Calculated properties

[r2SCAN on HSE06 geometries] zinc-blende gallium monoarsenide (F-43m, No. 216), V_Ga–Sn_Ga, charge -1, spin 1/2, about C1 symmetry, nucleus: As with 3 Ga at 2.45 to 2.46 Å, with the most spin (remark: probably depends on the cell's size; sensitive to the k-mesh; rough, as it's sensitive to the k-mesh): quadrupole coupling eQVzz/h of ⁷⁵As = 56.6 MHz